Computed values

According to HSE, a neutral W vacancy in WNi2 (Immm) (27-atom cell) has a density of electronic states g(E) within roughly 0.4 eV on either side of the Fermi level of 0.429 states/eV per atom.
At the HSE level, a neutral vacancy on the Ti sublattice (V_Ti) in Rh₇Ti (#225) (32 atoms per supercell) shows a density of electronic states g(E) within roughly 0.4 eV on either side of the Fermi level of 0.759 states/eV per atom.
According to BLYP, a vanadium substitutional on Ti in δ′-Ti₂N (5% V doping) has a density of electronic states g(E) within roughly 0.4 eV on either side of the Fermi level of 0.532 states/eV per atom.
At the GFN1-xTB (tight binding) level, a S substitutional on Se (S_Se) (site 3 of 3) in Ti₅Se₈ (#12) (on 1 of 16 sublattice sites) (remark: doubtful: it relaxed to a cell whose proportions differ from the given one's by over 8%) shows a density of electronic states g(E) within roughly 0.4 eV on either side of the Fermi level of 2.499 states/eV per atom.